formula & space group & case & theory & remark & result & expt. \\
\hline
1T'-TaTe2 & - & (20-1) surface & r2SCAN+rVV10 & - & work function 4.93 eV & - \\
N3ScZr2 & No. 164 & - & PBEsol & - & logarithmic mean energy of the phonons that couple 34.9 meV; London penetration depth without defects 40 nm; coherence length without defects 152 nm; spread of the superconducting gap over the Fermi surface 44 %; product of λ and the phonons' mean square energy 1073 meV² & - \\
AlLiN16Si7W4 & No. 160 & - & r²SCAN & - & formation energy -1.14 eV per atom & - \\
Al4O11Y4 & No. 1 & (001) surface & r²SCAN & may be polar & surface energy 1.79 J/m² & - \\
CoNi2Si6 & No. 71 & - & PBEsol & - & phonon-limited resistivity at 300 K along the best direction 6.76 μΩ cm; ratio of the highest to the lowest resistivity by direction 1.03; phonon-limited resistivity at 77 K by Ziman's formula 0.64 μΩ cm; rise of the phonon-limited resistivity with temperature at 300 K 0.418 % per K; Drude lifetime of the electrons at 300 K 27.3 fs; plasma energy in PBEsol 5.11 eV & - \\
Bi2GaO5 & No. 15 & (11-1) surface & r²SCAN & - & surface energy 0.59 J/m² & - \\
BiCl6Lu & No. 146 & - & r²SCAN & - & bulk modulus 9 GPa & - \\
CaCo2Ni2 & No. 139 & (112) surface & r²SCAN & - & surface energy 1.26 J/m² & - \\
FeO8SbSn2 & No. 65 & - & r2SCAN+U & - & theoretical least direct gap 2.20 eV & - \\
GeO3Sr & No. 221 & - & r²SCAN & - & density 6.29 g/cm³; energy above competing phases 84 meV/atom; cohesive energy 5.28 eV/atom & GeO3Sr (triclinic, P-1): density 4.47 g/cm³ (direct density measurement) \\
As8BeCd2Zn & No. 21 & carriers: holes, per-atom: 0.1 & r²SCAN & - & superconducting temperature with 0.1 holes per atom in r2SCAN 10.1 K; superconducting temperature by anisotropic theory with 0.1 holes per atom in r2SCAN 10.5 K; electron-phonon coupling λ with 0.1 holes per atom in r2SCAN 1.22; logarithmic mean energy of the phonons that couple with 0.1 holes per atom in r2SCAN 9.2 meV & - \\
trirutile-type NiO6Ta2 & - & - & r2SCAN+U & without LO-TO splitting & highest zone-center phonon frequency 886 cm⁻¹ & - \\